| Formula | Space group | System | Method | Remark | E<sub>vac</sub> − E<sub>VBM</sub> [eV] |
|---|---|---|---|---|---|
| LaAuS<sub>2</sub> | C2/m, No. 12 | (010)-oriented surface, 4.6 Å thin film | PBEsol | - | 5.56 |
| TlZnCl3 | C2/m | (001) surface, 4.9 Å film | HSE06 | - | 7.83 |
| Ga<sub>5</sub>As<sub>4</sub>Sb | I-4, No. 82 | (100)-oriented surface, 9.1 Å thin film | HSE06 | - | 4.88 |
| MgCdSSe | P4/mmm, No. 123 | (110)-oriented surface, 16.3 Å thin film | HSE06 | - | 5.36 |
| Cs<sub>4</sub>RuO<sub>4</sub> | I4/m, No. 87 | (100)-oriented surface, 4.3 Å thin film | HISS | not the ground state | 3.18 |
| CaPbO<sub>3</sub> | Pnma, No. 62 | (001)-oriented surface, 11.3 Å thin film | r2SCAN | - | 6.24 |
| CdZn<sub>4</sub>SeTe<sub>4</sub> | Imm2, No. 44 | (100)-oriented surface, 6.4 Å thin film | HSE06 | - | 5.86 |
| LaSeO3F | P21/m | (001) surface, 20.1 Å film | TASK | - | 5.29 |